DFT results

We ran LDA on Ba2CuTeO6 [C2/m] and found that its highest phonon at Γ with LO-TO splitting is 681 cm⁻¹.

When rock-salt CrN [Fm-3m] is calculated with rev-vdW-DF2 (remark: the same as without the splitting, since it is a metal in rev-vdW-DF2), the highest phonon at Γ with LO-TO splitting is 544 cm⁻¹.

When K4Nb6O17 [Pna21] is calculated with PBE+D3, the highest phonon at Γ with LO-TO splitting is 917 cm⁻¹.

We ran RPBE on chalcopyrite ZnGeP2 and found that its highest phonon at Γ with LO-TO splitting is 372 cm⁻¹.

When cubic perovskite KMgF3 is calculated with r2SCAN0, the highest phonon at Γ with LO-TO splitting is 579 cm⁻¹.

When Li2ZrF6 [P-31m] is calculated with BLYP, the highest phonon at Γ with LO-TO splitting is 591 cm⁻¹.

When M-type hexaferrite BaFe12O19 is calculated with PBEsol (remark: the same as without the splitting, since it is a metal in PBEsol), the highest phonon at Γ with LO-TO splitting is 681 cm⁻¹.

We ran PBEsol, harmonic, on the crystal relaxed again in that on spinel Ag2MoO4 and found that its highest phonon at Γ with LO-TO splitting is 838 cm⁻¹.

We ran optB88-vdW on Nb2CAs MAX phase (remark: the same as without the splitting, since it is a metal in optB88-vdW) and found that its highest phonon at Γ with LO-TO splitting is 596 cm⁻¹.

When cubic Co3O4 is calculated with r²SCAN (remark: with HSE06's ε∞), the highest phonon at Γ with LO-TO splitting is 711 cm⁻¹.

When cubic BAs [F-43m] is calculated with revPBE+D3, the highest phonon at Γ with LO-TO splitting is 715 cm⁻¹ and the LO phonon at Γ is 715 cm⁻¹. Experimentally, it has a zone-centre LO phonon of 714 cm⁻¹ (zinc blende, Raman scattering).

When monoclinic KLuW2O8 is calculated with HSEsol, the highest phonon at Γ with LO-TO splitting is 978 cm⁻¹.

When MgFe2O4 [Imma] is calculated with r2SCAN+D4 (remark: with HSE06's ε∞), the highest phonon at Γ with LO-TO splitting is 748 cm⁻¹.

When MgO is calculated with HSE06, the highest phonon at Γ with LO-TO splitting is 722 cm⁻¹ and the LO phonon at Γ is 722 cm⁻¹. Experimentally, MgO (Fm-3m) has a zone-centre LO phonon of 718 cm⁻¹ (cubic, 298 K).

We ran revPBE on calomel (HgCl) (remark: it relaxed far from the starting structure) and found that its highest phonon at Γ with LO-TO splitting is 305 cm⁻¹.

When MgAl2O4 spinel [Fd-3m] is calculated with r2SCANh, the highest phonon at Γ with LO-TO splitting is 867 cm⁻¹.

We ran RPBE on URu2Si2 [I4/mmm] (remark: the same as without the splitting, since it is a metal in RPBE) and found that its highest phonon at Γ with LO-TO splitting is 426 cm⁻¹.

When rock-salt LaS [Fm-3m] is calculated with vdW-DF2 (remark: the same as without the splitting, since it is a metal in vdW-DF2), the highest phonon at Γ with LO-TO splitting is 232 cm⁻¹.

When rock-salt InTe is calculated with SCAN (remark: the same as without the splitting, since it is a metal in SCAN), the highest phonon at Γ with LO-TO splitting is 83.3 cm⁻¹.

We ran HSEsol on Ti2AlC MAX phase [P6_3/mmc] (remark: the same as without the splitting, since it is a metal in HSEsol) and found that its highest phonon at Γ with LO-TO splitting is 686 cm⁻¹.

When monoclinic perovskite BiMnO3 [C2/c] is calculated with r2SCAN+rVV10 (remark: the same as without the splitting, since it is a metal in r²SCAN+rVV10), the highest phonon at Γ with LO-TO splitting is 558 cm⁻¹.

When cubic BaZrO3 [Pm-3m] is calculated with r2SCAN0, the highest phonon at Γ with LO-TO splitting is 712 cm⁻¹.

When Ti3GeC2 [P63/mmc] is calculated with rev-vdW-DF2 (remark: the same as without the splitting, since it is a metal in rev-vdW-DF2), the highest phonon at Γ with LO-TO splitting is 667 cm⁻¹.

We ran PBE on perovskite YTiO3 (remark: the same as without the splitting, since it is a metal in PBE) and found that its highest phonon at Γ with LO-TO splitting is 507 cm⁻¹.

We ran HSE06+D3 on layered LiCoO2 [R-3m] and found that its highest phonon at Γ with LO-TO splitting is 758 cm⁻¹.

We ran r2SCAN+rVV10 on chalcopyrite ZnSnP2 [I-42d] and found that its highest phonon at Γ with LO-TO splitting is 364 cm⁻¹.

When NaCl-type YbS is calculated with revTPSS (remark: the same as without the splitting, since it is a metal in revTPSS), the highest phonon at Γ with LO-TO splitting is 245 cm⁻¹. Experimentally, it has a zone-centre LO phonon of 272 cm⁻¹ (IR).

We ran r2SCAN+D3 on rock-salt RbF [Fm-3m] and found that its highest phonon at Γ with LO-TO splitting is 278 cm⁻¹ and its LO phonon at Γ is 278 cm⁻¹. As measured, RbF (Fm-3m) has a zone-centre LO phonon of 286 cm⁻¹ (infrared reflectivity oscillator fit).

We ran vdW-DF3-opt2 on covellite CuS [P63/mmc] (remark: the same as without the splitting, since it is a metal in vdW-DF3-opt2) and found that its highest phonon at Γ with LO-TO splitting is 431 cm⁻¹.

When 2H-WSe2 [P6_3/mmc] is calculated with r2SCAN+rVV10, harmonic, the highest phonon at Γ with LO-TO splitting is 310 cm⁻¹.

When Ta4AlC3 MAX phase is calculated with AM05 (remark: the same as without the splitting, since it is a metal in AM05), the highest phonon at Γ with LO-TO splitting is 696 cm⁻¹.

When fluorite CdF2 [Fm-3m] is calculated with B3LYP, the highest phonon at Γ with LO-TO splitting is 376 cm⁻¹ and the LO phonon at Γ is 376 cm⁻¹. Experiment gives CdF2 (Fm-3m) a zone-centre LO phonon of 384 cm⁻¹ (fluorite, single crystal, 295 K).